| crystal | symmetry | functional | vibrational free energy (50 K) [meV/atom] | vibrational free energy (100 K) [meV/atom] | vibrational free energy (200 K) [meV/atom] | vibrational free energy (298 K) [meV/atom] | vibrational free energy (600 K) [meV/atom] | vibrational free energy (1000 K) [meV/atom] |
|---|---|---|---|---|---|---|---|---|
| BaMnSi2S6 | C2/c, #15 | r2SCAN meta-GGA | 44 | 41 | 25 | 0.0 | -117 | -330 |
| In3AlP4 | P-43m, #215 | r2SCAN meta-GGA | 42 | 39 | 23 | -2 | -120 | -335 |
| K8SnSb4 | Fd-3m, #227 | r2SCAN+rVV10 | 17 | 9 | -21 | -64 | -238 | -529 |
| Ge | P43212 | r2SCAN meta-GGA | 32 | 28 | 10 | -19 | -152 | -386 |
| SrAg2Si2 | I4/mmm, #139 | r2SCAN meta-GGA | 30 | 25 | 4 | -28 | -169 | -414 |
| Ni3O4 | Cmmm, #65 | r2SCAN+U | 74 | 73 | 67 | 55 | -18 | -169 |
| CuPtO2 | Pmna, #53 | r2SCAN meta-GGA | 65 | 63 | 52 | 34 | -57 | -234 |
| MnFeB2 | Amm2 | r2SCAN meta-GGA | 79 | 78 | 73 | 62 | -7 | -152 |